First-principles data

When an O atom (bonded to 1 In, 1 Ga and 2 Zn; 3.37 Å from the defect) at interstitial H (charge -1; as H on metal; nearest metals Ga at 1.7 Å, In at 2.1 Å, In at 2.4 Å, Zn at 2.8 Å and In at 3.0 Å) in amorphous In-Ga-Zn oxide (In:Ga:Zn = 1:2:1) is calculated with LAK on r²SCAN geometries (remark: such values missed their lab check; a learned potential made the glass; usually not the lowest form at this charge; includes a lasting rearrangement of the glass), the quadrupole coupling C_Q of ¹⁷O is -3.91 MHz. We ran HSE06 on r²SCAN+rVV10 geometries on w-Al₀.₈₃Sc₀.₁₇N:Gd with Gd at 2.08% of cation sites (no applied stress, one SQS realization with cell contents Al₃₉Sc₈GdN₄₈) (remark: this method missed its lab check; 4f levels left out) and found that its calculated band gap (counting any defect levels) is 5.03 eV. We ran rev-vdW-DF2//r²SCAN+rVV10 on the reaction [C5H7O2]* + Mo(MeCp)(CO)2(NO) → [C5H7O2]Mo(MeCp)(CO)(NO)* + CO (Mo(MeCp)(CO)2(NO) = dicarbonyl(methylcyclopentadienyl)(nitrosyl)molybdenum) at a full inhibitor layer of acetylacetone (enol) (bound by Hacac → C5H7O2* + ½ H2; 3.4 per nm²), less one molecule per cell, on bare TiN(100) (1.78 nm² cell) (remark: not checked against measurements; other bonds change too) and found that its reaction energy (from the separated reactants to the adsorbed products) is 1.26 eV and its reaction energy (from the separated reactants to the separated products) is 1.38 eV. When PF₂(ads) on the mixed Ni–Si termination of NiSi(010) (unit cell edges b < a < c) is calculated with optB88-vdW//rev-vdW-DF2 (remark: the same calculation in rev-vdW-DF2 missed its lab check), the formation energy (against HF(g), PH3(g) and H2(g)) is -1.99 eV. We ran ωB97X-D3(BJ) on the gas-phase reaction Hf(CH3O)3Cp + cyclo[NHSiH2NHSiH2] → Hf(cyclo[NSiH2NHSiH2])(CH3O)3 + CpH (second reactant: a molecular model of a silazane ring of two Si; surface modeled: silicon nitride) and found that its Hf-N distance (new bond in the first product) is 2.05 Å, its Hf-N Mayer bond order (new bond in the first product) is 0.93, its Hirshfeld charge on the Hf in the first product is 0.88 e, its H-C distance (new bond in the second product) is 1.11 Å and its H-C Mayer bond order (new bond in the second product) is 0.92. We ran r²SCAN + dilute-defect thermodynamics on titanium trialuminide [I4/mmm, tetragonal] (D0_22 structure, 0.2 at.% excess Al) (remark: this method missed its lab check on diffusion in compounds) and found that its effective activation energy at 300 °C of diffusion by the Al vacancy, formation plus migration (in the basal plane) is 3.64 eV, its effective activation energy at 300 °C of diffusion by the Ti vacancy, formation plus migration (in the basal plane) is 3.36 eV, its effective activation energy at 300 °C of diffusion by the Al antisite-vacancy pair, formation plus migration (in the basal plane) is 3.70 eV, its effective activation energy at 300 °C of diffusion by the divacancy, formation plus migration (in the basal plane) is 4.21 eV, its effective activation energy at 300 °C of diffusion by the Al interstitial, formation plus migration (in the basal plane) is 3.07 eV and its effective activation energy at 300 °C of diffusion by the Ti interstitial, formation plus migration (in the basal plane) is 6.50 eV. We ran optB88-vdW//rev-vdW-DF2 on the step with initial state cyclo[CCCHCHCCHCHCH]* and final state CCHCHCHCCHCHC* on Rh (111) (remark: the same calculation in rev-vdW-DF2 missed its lab check) and found that its activation barrier from the adsorbed reactant is 1.02 eV. When an isolated neutral Zr–Pt atom pair (sign convention: + for a positive Pt end, state: lowest found) is calculated with scalar-relativistic r²SCAN, the dipole moment (0.8 Å apart) is -5.09 D, the dipole moment (0.9 Å apart) is -5.07 D, the dipole moment (1 Å apart) is -5.34 D, the dipole moment (1.1 Å apart) is -5.61 D, the dipole moment (1.2 Å apart) is -5.78 D and the dipole moment (1.3 Å apart) is -2.54 D. We ran LAK on r²SCAN geometries on an O atom (bonded to 1 Ga and 3 Zn; 2.61 Å from the defect) at an O vacancy holding one H (charge -1; as H on metal; the missing O was bonded to 2 Ga and 1 Zn; nearest metals Zn at 1.6 Å, Ga at 1.8 Å, Zn at 3.0 Å, Ga at 3.2 Å and Zn at 3.3 Å) in amorphous Ga-Zn oxide (Ga:Zn = 1:2) (remark: such values missed their lab check; a learned potential made the glass; metals trap two of the electrons, and in HSE06 such forms are almost never as stable as charge +1) and found that its quadrupole coupling C_Q of ¹⁷O is 1.27 MHz. We ran r²SCAN+rVV10 on HfO₂ (Pbcn, No. 60) with Sn substituting on 6.25% of the cation sites plus uncompensated vacancies on 3.12% of the O sublattice (no applied stress, one SQS realization with cell contents Hf₃₀Sn₂O₆₂) (remark: not checked against measurements) and found that its shortest edge of the pseudocubic cell is 4.905 Å, its middle edge of the pseudocubic cell is 5.195 Å and its longest edge of the pseudocubic cell is 5.694 Å. When the reaction Ru(EtCp)* + H2 → RuH(EtCp)* + H* (with that H on an atom that held the fragment) on a-Ta₂O₅ (4.7 OH/nm²) after the reaction O-H* + Ru(EtCp)2 → O-Ru(EtCp)* + EtCpH (A = 1.27 nm², P = 10 Pa) is calculated with transition-state theory on rev-vdW-DF2//r²SCAN+rVV10 (remark: not checked against measurements; one patch of a glass that a learned potential made; the adsorbed molecule has a nearly broken bond; the slab has a lower form), the Arrhenius activation energy of the reaction from the adsorbed state (250 °C) is 1.16 eV, the log10 of the rate constant of the reaction from the adsorbed state in s⁻¹ (250 °C) is 1.8 and the log10 of the forward rate per site in s⁻¹, ignoring the reverse reaction (250 °C) is -5.8. We ran LC-ωPBE-D3(BJ)/SMD//B3LYP-D4 on F⁻-induced Si–C bond rupture in Si(OH)₃-CH₂SiH₃ (a molecular model of SiC or SiCO) in aqueous media (2 extra explicit H2O, [etchant] = 1 M, associative pathway) (remark: this method missed its lab check) and found that its Gibbs energy barrier at 25 °C (largest rise from the reactants or any minimum reached first) is 135.9 kJ/mol and its log10 of the Eyring rate per bond in s⁻¹ (25 °C, 1 mol/L of etchant) is -11.0. We ran ωB97M-V//PBE0-D3(BJ) on the gas-phase reaction GeH3Br → GeH2 + HBr (remark: not checked against measurements) and found that its reaction enthalpy at 298 K is 214.5 kJ/mol, its Gibbs energy of reaction at 298 K and 1 bar is 172 kJ/mol, its Gibbs energy of reaction at 500 K and 1 bar is 143 kJ/mol and its Gibbs energy of reaction at 700 K and 1 bar is 114 kJ/mol. When a shorted capacitor of wurtzite Al0.67Sc0.33N (0001) between SrO-ended SrMoO3(001) electrodes (8 cation planes thick, ordered alloy with zigzag chains of the rarer cation, cubic perovskite SrMoO3 strained to fit the film, abrupt single-domain model) is calculated with PBEsol on r²SCAN+rVV10 geometries (remark: the same calculation in HSE06 missed its lab check; an electrode reconstructed; sensitive to spin; carriers spilled into the film in r2SCAN+rVV10, so barriers and fields reflect a pinned band edge, not the interface), the electron barrier (interface that the polarization points away from) is 1.53 eV, the electron barrier (interface that the polarization points toward) is -0.84 eV, the hole barrier (interface that the polarization points away from) is 0.25 eV and the hole barrier (interface that the polarization points toward) is 2.62 eV. When W on Y's site in cubic Y2O3 [Ia-3] (on the 8a site with 6 O neighbours at a mean 2.28 Å) is calculated with DD-RSH-CAM, the zero phonon line (hole capture at charge +2) is 3.58 eV, the relaxation energy (hole capture at charge +2) is 1.25 eV, the mean phonon energy (hole capture at charge +2) is 77 meV, the lower bound on the Huang Rhys factor (hole capture at charge +2) is 16.2, the classical barrier to nonradiative capture (hole capture at charge +2) is 1.07 eV and the emission peak if radiative (hole capture at charge +2) is 2.32 eV. When P on the Si site neighboring C on the N site in disilicon dinitride oxide [Cmc2₁, orthorhombic] (charge 0, atom: N with 1 P at 1.67 Å and 2 Si at 1.74 to 1.77 Å, 1.7 Å from the defect) is calculated with PBEsol ΔSCF on r²SCAN geometries (remark: such values missed their lab check), the core-level N 1s binding-energy shift (relative to the perfect crystal) is 0.59 eV. We ran HSE06 on r²SCAN+rVV10 geometries on a free-standing (0001) film of 4 cation layers cut from hexagonal (P-3m1) La2O3 (planes indexed in a 3.9 Å × 3.9 Å × 6.1 Å cell, no surface passivation, after in-plane cell relaxation, using pre-relaxation areas) (remark: not checked against measurements; the k-mesh can miss a band edge) and found that its electron affinity (from the bulk band edge, mean of both faces) is 1.04 eV. When the EI fragmentation AlH₃(C₂H₄) + e⁻ → [C₂H₄]⁺ + AlH₃ + 2e⁻ (gas phase) is calculated with B2GP-PLYP-D3(BJ)//ωB97X-D3(BJ) (remark: not checked against measurements), the thermochemical threshold energy at 0 K is 10.68 eV. We ran scalar-relativistic r²SCAN on an isolated neutral As–Br atom pair (sign convention: + for a positive Br end, state: lowest found) and found that its dipole moment (0.25 Å apart) is -0.57 D, its dipole moment (0.3 Å apart) is 2.25 D, its dipole moment (0.35 Å apart) is 1.99 D, its dipole moment (0.4 Å apart) is 1.57 D, its dipole moment (0.45 Å apart) is 0.71 D and its dipole moment (0.5 Å apart) is 0.47 D. When the reaction PH3(g) → PH2* + H* (dissociative adsorption) at the two atoms of one dimer (bare Si and bare Si) on otherwise Br-passivated Si(001)-2×1 surface (periodic surface cell, 2.36 nm²) is calculated with r²SCAN+rVV10, the zero-point correction to the activation barrier (from the adsorbed state) is -0.10 eV, the zero-point correction to the transition-state energy (relative to the separated reactants) is 0.01 eV, the zero-point correction to the adsorption energy before reaction is 0.11 eV and the zero-point correction to the reaction energy (from the separated reactants to the product) is 0.06 eV. When a Zn atom (bonded to 4 O at 1.90 to 2.01 Å) in amorphous In-Ga-Zn oxide (In:Ga:Zn = 5:1:6) (defect-free, quenched sample 2) is calculated with r²SCAN with semicore states (remark: such values missed their lab check; a learned potential made the glass), the quadrupole coupling C_Q of ⁶⁷Zn is 15.5 MHz. When W on Al's site in YAl3N4 [Cm] (an ordered alloy, on the 2a site with 4 N neighbours at a mean 1.96 Å, in the growth that favours it most, with chemical potentials relative to the elements of 0 eV for W and -2.17 eV for Al) is calculated with r²SCAN with HSE06 band edges (remark: the host itself is unstable; the chemical potentials are unsure; not checked against measurements), the formation energy with Fermi level at valence band top (charge +2) is -3.05 eV, the formation energy with Fermi level at valence band top (charge +1) is -0.42 eV, the formation energy with Fermi level at valence band top (charge -1) is 5.55 eV, the formation energy with Fermi level at valence band top (charge -2) is 9.37 eV and the formation energy with Fermi level in mid gap is 0.66 eV. When a Si atom (bonded to 1 O at 1.65 Å and 3 Si at 2.35 to 2.47 Å; 1.2 Å into the Si from the interface) in a stack of SiO₂/Si(001) is calculated with HSE06 (remark: one small model of the interface), the intrinsic-atomic-orbital (IAO) charge of Si (ground state) is 0.60 e. We ran B2GP-PLYP-D3(BJ)//ωB97X-D3(BJ) on the gas-phase dissociation MgCl(NMe2) → MgCl + NMe2 (remark: not checked against measurements) and found that its bond dissociation energy at 0 K is 2.82 eV.